ordered Sn0.1Si0.4Ge0.5 [R3m]; MACE-MPA-0 (machine-learned potential); VRH shear modulus G 34.11 GPa; polycrystalline Young's modulus (Hill) 87.83 GPa; C11 117.7 GPa; C12 44.40 GPa; C13 41.92 GPa; C33 128.2 GPa
SnSrHf2O6 [P4/mmm], 3 GPa; PET-OMat-S (machine-learned potential); VRH shear modulus G 94.27 GPa; polycrystalline Young's modulus (Hill) 240.2 GPa; C11 356.1 GPa; C12 89.27 GPa; C13 86.01 GPa; C33 360.6 GPa
WNb2CN2 [C2]; PET-MAD-S 1.6 (machine-learned potential); VRH shear modulus G 196.9 GPa; polycrystalline Young's modulus (Hill) 475.3 GPa; isotropic Poisson ratio (VRH) 0.207; polycrystalline longitudinal sound velocity 7.120 km s⁻¹; polycrystalline transverse sound velocity 4.329 km s⁻¹; Debye temperature from elastic constants 644.4 K
ZrHfNbN3 [Imm2]; MACE-MPA-0 (machine-learned potential); VRH shear modulus G 98.72 GPa; polycrystalline Young's modulus (Hill) 264.0 GPa; isotropic Poisson ratio (VRH) 0.337; polycrystalline longitudinal sound velocity 6.472 km s⁻¹; polycrystalline transverse sound velocity 3.207 km s⁻¹; Debye temperature from elastic constants 472.5 K
Sr3AsBi [Pm-3m]; PBEsol+D3(BJ); VRH shear modulus G 22.54 GPa; polycrystalline Young's modulus (Hill) 55.30 GPa; C11 94.26 GPa; C12 3.44 GPa; C44 13.53 GPa; isotropic Poisson ratio (VRH) 0.227
NbRu2Al [P4/mmm]; PET-OMAD-S (machine-learned potential); VRH shear modulus G 115.6 GPa; polycrystalline Young's modulus (Hill) 295.7 GPa; C11 374.4 GPa; C12 159.4 GPa; C13 134.3 GPa; C33 396.9 GPa
InGaAlAs3 [Cm]; PET-MAD-S 1.6 (machine-learned potential); VRH shear modulus G 34.61 GPa; polycrystalline Young's modulus (Hill) 87.70 GPa
CdZnSSe [Pmm2]; DFT (r2SCAN); VRH shear modulus G 22.80 GPa; polycrystalline Young's modulus (Hill) 61.11 GPa; isotropic Poisson ratio (VRH) 0.340; polycrystalline longitudinal sound velocity 4.322 km s⁻¹; polycrystalline transverse sound velocity 2.128 km s⁻¹
AlP [F-43m], on the lattice of AlAs; PBE+D3(BJ); VRH shear modulus G 44.41 GPa; polycrystalline Young's modulus (Hill) 102.7 GPa; C11 93.25 GPa; C12 28.20 GPa; C44 54.72 GPa
Cs4F2ICl [P4/mbm]; SevenNet-l3i5 (machine-learned potential); VRH shear modulus G 4.06 GPa; polycrystalline Young's modulus (Hill) 10.92 GPa; maximum zone-centre phonon frequency ω_max of the modelled cell 200.7 1/cm; E − E(P4/m ordering) 9.777 meV atom⁻¹; isotropic Poisson ratio (VRH) 0.346; polycrystalline longitudinal sound velocity 2.098 km s⁻¹
ordered In0.5Ga0.5P [P3m1]; r²SCAN+rVV10; VRH shear modulus G 41.99 GPa; polycrystalline Young's modulus (Hill) 106.7 GPa; C11 135.0 GPa; C12 51.31 GPa; C13 38.55 GPa
Al2TaNbO8 [I-4]; SevenNet-l3i5 (machine-learned potential); VRH shear modulus G 49.60 GPa; polycrystalline Young's modulus (Hill) 138.4 GPa; isotropic Poisson ratio (VRH) 0.396; polycrystalline longitudinal sound velocity 6.724 km s⁻¹; polycrystalline transverse sound velocity 2.795 km s⁻¹; Debye temperature from elastic constants 437.9 K